Formula	Space group	Case	Method	Remark	Result
Ti-W-Ru compound TiWRu2	P4/mmm	-	DFT-LDA	-	density of electronic states g(E) within roughly 0.2 eV on either side of the Fermi level 0.722 states/eV per atom; average vF 4.523 10⁵ m/s
Au-Al compound AuAl	-	(100) thin film, roughly 13 Å in thickness, outermost Al sites occupied by Pb	GGA-PBEsol	doubtful	density of electronic states g(E) within roughly 0.2 eV on either side of the Fermi level 0.357 states/eV per atom
V-Fe-Co compound VFe2Co	P4/mmm	(110)-oriented surface, 6.1 Å slab	GGA-PBEsol	doubtful	density of electronic states g(E) within roughly 0.2 eV on either side of the Fermi level 1.036 states/eV per atom; spin polarization P close to the Fermi level -47.81 %; highest spin magnetic moment among all atomic sites 2.132 Bohr magnetons
CsC8	P6/mmm	(10-10) surface, 4.3 Å film	GGA-PBEsol	-	density of electronic states g(E) within roughly 0.2 eV on either side of the Fermi level 0.205 states/eV per atom
iridium rhodium zinc germanide IrRhZnGe	F-43m	(110)-oriented surface, 4.3 Å slab	PW91	-	density of electronic states g(E) within roughly 0.2 eV on either side of the Fermi level 0.671 states/eV per atom
Ag-Cd compound Ag3Cd	P63/mmc	(0001)-oriented surface, 7.2 Å slab	r²SCAN	doubtful	density of electronic states g(E) within roughly 0.2 eV on either side of the Fermi level 0.243 states/eV per atom
ScVMnCo	P4mm	-	AM05	doubtful	density of electronic states g(E) within roughly 0.2 eV on either side of the Fermi level 0.441 states/eV per atom; average vF 2.334 10⁵ m/s
TiSeTe	R3m	free-standing 2D crystal, 2L	PBE+D3(BJ)	doubtful	density of electronic states g(E) within roughly 0.2 eV on either side of the Fermi level 0.465 states/eV per atom